First-principles data

compound & theory & molar reaction enthalpy Δ$_{r}$H at T = 298 K [kJ mol⁻¹] \\
\hline
protolytic elimination of HCl from Sn(NH$_{2}$)$_{2}$Cl$_{2}$ + NH$_{3}$ to form Sn(NH$_{2}$)$_{3}$Cl in the gas phase & CCSD(T)//ωB97X-D3(BJ) & 77.8 \\